When electrons in SrGaAlS4 (space group P4/nbm) is calculated with r2SCAN + spin-orbit coupling, the Seebeck coefficient at 900 K and a carrier concentration of 1e+18 cm⁻³ is -535 μV K⁻¹, the Seebeck coefficient at 900 K and a carrier concentration of 1e+19 cm⁻³ is -339 μV K⁻¹ and the Seebeck coefficient at 900 K and a carrier concentration of 1e+20 cm⁻³ is -163 μV K⁻¹.
We ran r2SCAN + spin-orbit coupling on electron transport in changchengite (BiIrS) (remark: The undoped crystal's own electrons and holes change the coefficient by 10 μV/K or more up to 10¹⁸ per cm³ at 600 K and up to 10¹⁹ at 900 K, and the second set's often at heavier doping and lower temperature too. Those values hang on the gap, and on giving electrons and holes the same relaxation time. r2SCAN usually makes a gap too narrow. HSE06 gives these bands a gap of 1.20 eV) and found that its Seebeck coefficient at 900 K and a carrier concentration of 1e+18 cm⁻³ is -40 μV K⁻¹, its Seebeck coefficient at 900 K and a carrier concentration of 1e+19 cm⁻³ is -469 μV K⁻¹, its Seebeck coefficient at 900 K and a carrier concentration of 1e+20 cm⁻³ is -358 μV K⁻¹ and its Seebeck coefficient at 900 K and a carrier concentration of 1e+21 cm⁻³ is -182 μV K⁻¹.
When positive charge carriers (holes) in K2PdCl4 (space group P4/mmm, No. 123) is calculated with HSE06 + spin-orbit coupling, the Seebeck coefficient at 900 K and a carrier concentration of 1e+18 cm⁻³ is 828 μV K⁻¹, the Seebeck coefficient at 900 K and a carrier concentration of 1e+19 cm⁻³ is 629 μV K⁻¹, the Seebeck coefficient at 900 K and a carrier concentration of 1e+20 cm⁻³ is 430 μV K⁻¹ and the Seebeck coefficient at 900 K and a carrier concentration of 1e+21 cm⁻³ is 229 μV K⁻¹.
When electron transport in ordered SnTe0.25S0.75 (space group Pm, No. 6) is calculated with r2SCAN + spin-orbit coupling (remark: The undoped crystal's own electrons and holes change the coefficient by 10 μV/K or more up to 10¹⁸ per cm³ at 600 K and up to 10¹⁹ at 900 K, and the second set's often at heavier doping and lower temperature too. Those values hang on the gap, and on giving electrons and holes the same relaxation time. r2SCAN usually makes a gap too narrow. HSE06 gives these bands a gap of 0.67 eV), the Seebeck coefficient at 900 K and a carrier concentration of 1e+18 cm⁻³ is -48 μV K⁻¹, the Seebeck coefficient at 900 K and a carrier concentration of 1e+19 cm⁻³ is -362 μV K⁻¹, the Seebeck coefficient at 900 K and a carrier concentration of 1e+20 cm⁻³ is -282 μV K⁻¹ and the Seebeck coefficient at 900 K and a carrier concentration of 1e+21 cm⁻³ is -134 μV K⁻¹.
When positive charge carriers (holes) in ZnSe (space group Fm-3m, No. 225) is calculated with r2SCAN + spin-orbit coupling (remark: The undoped crystal's own electrons and holes change the coefficient by 10 μV/K or more up to 10²¹ per cm³ at 300 K, up to 10²¹ at 600 K and up to 10²¹ at 900 K, and the second set's often at heavier doping and lower temperature too. Those values hang on the overlap, and on giving electrons and holes the same relaxation time. r2SCAN can close a real gap. HSE06 gives these bands no gap), the Seebeck coefficient at 900 K and a carrier concentration of 1e+18 cm⁻³ is 46 μV K⁻¹, the Seebeck coefficient at 900 K and a carrier concentration of 1e+19 cm⁻³ is 46 μV K⁻¹, the Seebeck coefficient at 900 K and a carrier concentration of 1e+20 cm⁻³ is 50 μV K⁻¹ and the Seebeck coefficient at 900 K and a carrier concentration of 1e+21 cm⁻³ is 73 μV K⁻¹.
We ran HSE06 + spin-orbit coupling on holes in InGaAsP (space group R3m) and found that its Seebeck coefficient at 900 K and a carrier concentration of 1e+18 cm⁻³ is 332 μV K⁻¹, its Seebeck coefficient at 900 K and a carrier concentration of 1e+19 cm⁻³ is 382 μV K⁻¹, its Seebeck coefficient at 900 K and a carrier concentration of 1e+20 cm⁻³ is 214 μV K⁻¹ and its Seebeck coefficient at 900 K and a carrier concentration of 1e+21 cm⁻³ is 86 μV K⁻¹.
We ran r2SCAN + spin-orbit coupling on holes in BaAl2(P2O7)2 (space group P-1) and found that its Seebeck coefficient at 900 K and a carrier concentration of 1e+18 cm⁻³ is 812 μV K⁻¹, its Seebeck coefficient at 900 K and a carrier concentration of 1e+19 cm⁻³ is 614 μV K⁻¹, its Seebeck coefficient at 900 K and a carrier concentration of 1e+20 cm⁻³ is 415 μV K⁻¹ and its Seebeck coefficient at 900 K and a carrier concentration of 1e+21 cm⁻³ is 216 μV K⁻¹.
We ran r2SCAN + spin-orbit coupling on positive charge carriers (holes) in La3YSc4O12 (space group Pm, No. 6) and found that its Seebeck coefficient at 900 K and a carrier concentration of 1e+18 cm⁻³ is 846 μV K⁻¹, its Seebeck coefficient at 900 K and a carrier concentration of 1e+19 cm⁻³ is 648 μV K⁻¹, its Seebeck coefficient at 900 K and a carrier concentration of 1e+20 cm⁻³ is 450 μV K⁻¹ and its Seebeck coefficient at 900 K and a carrier concentration of 1e+21 cm⁻³ is 253 μV K⁻¹.
When electrons in BaB2O4 (space group R3c) is calculated with HSE06 + spin-orbit coupling, the Seebeck coefficient at 900 K and a carrier concentration of 1e+18 cm⁻³ is -553 μV K⁻¹, the Seebeck coefficient at 900 K and a carrier concentration of 1e+19 cm⁻³ is -356 μV K⁻¹ and the Seebeck coefficient at 900 K and a carrier concentration of 1e+20 cm⁻³ is -171 μV K⁻¹.
We ran HSE06 + spin-orbit coupling on positive charge carriers (holes) in Sc4In2O9 (space group P-3c1, No. 165) and found that its Seebeck coefficient at 900 K and a carrier concentration of 1e+18 cm⁻³ is 852 μV K⁻¹, its Seebeck coefficient at 900 K and a carrier concentration of 1e+19 cm⁻³ is 654 μV K⁻¹, its Seebeck coefficient at 900 K and a carrier concentration of 1e+20 cm⁻³ is 456 μV K⁻¹ and its Seebeck coefficient at 900 K and a carrier concentration of 1e+21 cm⁻³ is 259 μV K⁻¹.
We ran r2SCAN + spin-orbit coupling on positive charge carriers (holes) in ordered Mg0.2Cd0.8Se (space group R3m, No. 160) and found that its Seebeck coefficient at 900 K and a carrier concentration of 1e+18 cm⁻³ is 656 μV K⁻¹, its Seebeck coefficient at 900 K and a carrier concentration of 1e+19 cm⁻³ is 461 μV K⁻¹, its Seebeck coefficient at 900 K and a carrier concentration of 1e+20 cm⁻³ is 274 μV K⁻¹ and its Seebeck coefficient at 900 K and a carrier concentration of 1e+21 cm⁻³ is 130 μV K⁻¹.
We ran r2SCAN + spin-orbit coupling on electrons in BiOS (space group I4/mmm) (remark: The undoped crystal's own electrons and holes change the coefficient by 10 μV/K or more up to 10¹⁸ per cm³ at 600 K and up to 10¹⁹ at 900 K, and the second set's often at heavier doping and lower temperature too. Those values hang on the gap, and on giving electrons and holes the same relaxation time. r2SCAN usually makes a gap too narrow. HSE06 gives these bands a gap of 0.92 eV) and found that its Seebeck coefficient at 900 K and a carrier concentration of 1e+18 cm⁻³ is -40 μV K⁻¹, its Seebeck coefficient at 900 K and a carrier concentration of 1e+19 cm⁻³ is -165 μV K⁻¹ and its Seebeck coefficient at 900 K and a carrier concentration of 1e+20 cm⁻³ is -149 μV K⁻¹.
When electron transport in Hf2ZrNiPd3As4 (space group Pm, No. 6) is calculated with r2SCAN + spin-orbit coupling (remark: The undoped crystal's own electrons and holes change the coefficient by 10 μV/K or more up to 10²⁰ per cm³ at 300 K, up to 10²¹ at 600 K and up to 10²¹ at 900 K, and the second set's often at heavier doping and lower temperature too. Those values, of which some even have their sign reversed, hang on the overlap, and on giving electrons and holes the same relaxation time. r2SCAN can close a real gap. HSE06 gives these bands no gap), the Seebeck coefficient at 900 K and a carrier concentration of 1e+18 cm⁻³ is 1 μV K⁻¹, the Seebeck coefficient at 900 K and a carrier concentration of 1e+19 cm⁻³ is 1 μV K⁻¹, the Seebeck coefficient at 900 K and a carrier concentration of 1e+20 cm⁻³ is -5 μV K⁻¹ and the Seebeck coefficient at 900 K and a carrier concentration of 1e+21 cm⁻³ is -49 μV K⁻¹.
We ran HSE06 + spin-orbit coupling on electrons in Bi2O2(SeO4) (space group Ccce) and found that its Seebeck coefficient at 900 K and a carrier concentration of 1e+18 cm⁻³ is -580 μV K⁻¹, its Seebeck coefficient at 900 K and a carrier concentration of 1e+19 cm⁻³ is -382 μV K⁻¹, its Seebeck coefficient at 900 K and a carrier concentration of 1e+20 cm⁻³ is -195 μV K⁻¹ and its Seebeck coefficient at 900 K and a carrier concentration of 1e+21 cm⁻³ is -52 μV K⁻¹.
When electron transport in La2MgO4 (space group Cmce, No. 64) is calculated with r2SCAN + spin-orbit coupling, the Seebeck coefficient at 900 K and a carrier concentration of 1e+18 cm⁻³ is -641 μV K⁻¹, the Seebeck coefficient at 900 K and a carrier concentration of 1e+19 cm⁻³ is -443 μV K⁻¹, the Seebeck coefficient at 900 K and a carrier concentration of 1e+20 cm⁻³ is -248 μV K⁻¹ and the Seebeck coefficient at 900 K and a carrier concentration of 1e+21 cm⁻³ is -81 μV K⁻¹.
When electron transport in ordered Mg0.125Cd0.875O (space group P3m1, No. 156) is calculated with HSE06 + spin-orbit coupling, the Seebeck coefficient at 900 K and a carrier concentration of 1e+18 cm⁻³ is -441 μV K⁻¹, the Seebeck coefficient at 900 K and a carrier concentration of 1e+19 cm⁻³ is -249 μV K⁻¹ and the Seebeck coefficient at 900 K and a carrier concentration of 1e+20 cm⁻³ is -95 μV K⁻¹.
When positive charge carriers (holes) in Na3ScF6 (space group P21/c, No. 14) is calculated with r2SCAN + spin-orbit coupling (remark: The holes are so heavy that they may hop rather than move in bands, which the calculation assumes), the Seebeck coefficient at 900 K and a carrier concentration of 1e+18 cm⁻³ is 1002 μV K⁻¹, the Seebeck coefficient at 900 K and a carrier concentration of 1e+19 cm⁻³ is 804 μV K⁻¹, the Seebeck coefficient at 900 K and a carrier concentration of 1e+20 cm⁻³ is 606 μV K⁻¹ and the Seebeck coefficient at 900 K and a carrier concentration of 1e+21 cm⁻³ is 408 μV K⁻¹.
We ran r2SCAN + spin-orbit coupling on electron transport in Ag3Ga3SiSe8 (space group P-4, No. 81) and found that its Seebeck coefficient at 900 K and a carrier concentration of 1e+18 cm⁻³ is -413 μV K⁻¹, its Seebeck coefficient at 900 K and a carrier concentration of 1e+19 cm⁻³ is -224 μV K⁻¹ and its Seebeck coefficient at 900 K and a carrier concentration of 1e+20 cm⁻³ is -82 μV K⁻¹.
We ran HSE06 + spin-orbit coupling on holes in SrTi(BO3)2 (space group R-3) and found that its Seebeck coefficient at 900 K and a carrier concentration of 1e+18 cm⁻³ is 847 μV K⁻¹, its Seebeck coefficient at 900 K and a carrier concentration of 1e+19 cm⁻³ is 649 μV K⁻¹, its Seebeck coefficient at 900 K and a carrier concentration of 1e+20 cm⁻³ is 450 μV K⁻¹ and its Seebeck coefficient at 900 K and a carrier concentration of 1e+21 cm⁻³ is 254 μV K⁻¹.
We ran HSE06 + spin-orbit coupling on holes in BaPtF (space group R-3m) and found that its Seebeck coefficient at 900 K and a carrier concentration of 1e+18 cm⁻³ is 40 μV K⁻¹, its Seebeck coefficient at 900 K and a carrier concentration of 1e+19 cm⁻³ is 515 μV K⁻¹, its Seebeck coefficient at 900 K and a carrier concentration of 1e+20 cm⁻³ is 384 μV K⁻¹ and its Seebeck coefficient at 900 K and a carrier concentration of 1e+21 cm⁻³ is 183 μV K⁻¹.
When positive charge carriers (holes) in pyrochlore Ca2Nb2O7 is calculated with HSE06 + spin-orbit coupling, the Seebeck coefficient at 900 K and a carrier concentration of 1e+18 cm⁻³ is 816 μV K⁻¹, the Seebeck coefficient at 900 K and a carrier concentration of 1e+19 cm⁻³ is 618 μV K⁻¹, the Seebeck coefficient at 900 K and a carrier concentration of 1e+20 cm⁻³ is 420 μV K⁻¹ and the Seebeck coefficient at 900 K and a carrier concentration of 1e+21 cm⁻³ is 222 μV K⁻¹.
When holes in In2GeTe (space group I-42d) is calculated with r2SCAN + spin-orbit coupling (remark: The undoped crystal's own electrons and holes change the coefficient by 10 μV/K or more up to 10¹⁸ per cm³ at 300 K, up to 10¹⁹ at 600 K and up to 10¹⁹ at 900 K, and the second set's often at heavier doping and lower temperature too. Those values, of which some even have their sign reversed, hang on the gap, and on giving electrons and holes the same relaxation time. r2SCAN usually makes a gap too narrow. HSE06 gives these bands a gap of 0.36 eV), the Seebeck coefficient at 900 K and a carrier concentration of 1e+18 cm⁻³ is -70 μV K⁻¹, the Seebeck coefficient at 900 K and a carrier concentration of 1e+19 cm⁻³ is 134 μV K⁻¹, the Seebeck coefficient at 900 K and a carrier concentration of 1e+20 cm⁻³ is 233 μV K⁻¹ and the Seebeck coefficient at 900 K and a carrier concentration of 1e+21 cm⁻³ is 101 μV K⁻¹.
We ran r2SCAN + spin-orbit coupling on electron transport in C12H14O16Zn3 (space group P-1, No. 2) (remark: The electrons are so heavy that they may hop rather than move in bands, which the calculation assumes) and found that its Seebeck coefficient at 900 K and a carrier concentration of 1e+18 cm⁻³ is -801 μV K⁻¹, its Seebeck coefficient at 900 K and a carrier concentration of 1e+19 cm⁻³ is -603 μV K⁻¹, its Seebeck coefficient at 900 K and a carrier concentration of 1e+20 cm⁻³ is -404 μV K⁻¹ and its Seebeck coefficient at 900 K and a carrier concentration of 1e+21 cm⁻³ is -204 μV K⁻¹.
When positive charge carriers (holes) in BiTeSe (space group C2/m, No. 12) is calculated with r2SCAN + spin-orbit coupling (remark: The undoped crystal's own electrons and holes change the coefficient by 10 μV/K or more up to 10¹⁹ per cm³ at 300 K, up to 10²⁰ at 600 K and up to 10²⁰ at 900 K, and the second set's often at heavier doping and lower temperature too. Those values, of which some even have their sign reversed, hang on the gap, and on giving electrons and holes the same relaxation time. r2SCAN usually makes a gap too narrow. HSE06 gives these bands a gap of 0.04 eV), the Seebeck coefficient at 900 K and a carrier concentration of 1e+18 cm⁻³ is -4 μV K⁻¹, the Seebeck coefficient at 900 K and a carrier concentration of 1e+19 cm⁻³ is 10 μV K⁻¹, the Seebeck coefficient at 900 K and a carrier concentration of 1e+20 cm⁻³ is 128 μV K⁻¹ and the Seebeck coefficient at 900 K and a carrier concentration of 1e+21 cm⁻³ is 131 μV K⁻¹.